Calculated properties

Crystal & Case & Theory & Remark & Result \\
\hline
bare (100) face of TiN & surface Ti atom (bonded to 5 N, and to C of the adsorbate; level with the adsorbate-free surface's top heavy atom; one of 2 alike) beside intact adsorbed thiophene, surface coverage 0.86 nm⁻² & r2SCAN ΔSCF on r2SCAN+rVV10 geometries & its lab check passed, but had no case like this & Ti 2p3/2 BE shift from the substrate signal 0.29 eV; initial-state part of BE(Ti 2p3/2) − BE(substrate Ti 2p3/2) 0.30 eV; final-state contribution to the Ti 2p3/2 core-level shift relative to the substrate peak -0.01 eV \\
TiSi$_2$(001) (Strukturbericht C54, clean surface) & surface Ti atom (bonded to 8 Si, and to 2 N of the adsorbate; 1.8 Å below the adsorbate-free surface's top heavy atom) beside intact adsorbed N2, surface coverage 0.64 nm⁻² & RPBE ΔSCF on r2SCAN+rVV10 geometries & its lab check passed, but had no case like this; the thin slab distorts; the surface is metastable, as it has a lower form; a bond of the surface opens & Ti 2p3/2 BE shift from the substrate signal 0.77 eV \\
hydroxylated (001) surface of anatase TiO$_2$ with 4.7 terminal OH groups per nm² & surface Ti atom (bonded to 5 O, and to O of the adsorbate; 1.5 Å below the adsorbate-free surface's top heavy atom) beside the adsorbed product of the step O-H* + MoO2Cl2 → O-MoO2Cl* + HCl, surface coverage 0.78 nm⁻² & r2SCAN ΔSCF on r2SCAN+rVV10 geometries & its lab check passed, but had no case like this; the real surface's full reconstruction is left out; the product may have lower forms; less sure for a transition metal in a compound & Ti 2p3/2 BE shift from the substrate signal -0.14 eV; initial-state part of BE(Ti 2p3/2) − BE(substrate Ti 2p3/2) -0.25 eV; final-state contribution to the Ti 2p3/2 core-level shift relative to the substrate peak 0.11 eV \\
Ru(0001)-(2×2) with 0.25 ML of O in hcp sites & Ti atom (in C6H18N3Ti; bonded to 3 N, and to 2 O of the surface) of the adsorbed product of the step Ti(NMe2)4 → Ti(NMe2)3* + NMe2*, surface coverage 0.99 nm⁻² & PBEsol ΔSCF on r2SCAN+rVV10 geometries & not checked against measurements; the product may have lower forms; less sure for a transition metal in a compound & core-level Ti 2p3/2 binding-energy shift (relative to Ti bonded to 4 N in gaseous Ti(NMe2)4, after adding the adsorbate-free surface's work function) 0.19 eV \\